Computed values

orthorhombic GaZn3Ni3Sb (space group Amm2), under biaxial strain of -2.4% in the (001) plane by WC → DOS within ~0.2 eV of EF 0.433 states/eV per atom
orthorhombic SiS2 by GW (G0W0@PBE) → computed E_gap 4.37 eV
FeCoPt (space group I4mm) by PBEsol (remark: doubtful) → average nearest-neighbour interatomic distance 2.490 Å, lattice constant c 10.33 Å
orthorhombic NbAlPb2O6 (space group Pmm2) by WC (remark: doubtful: it includes the strain energy of another functional's geometry) → E_f -2.36 eV atom⁻¹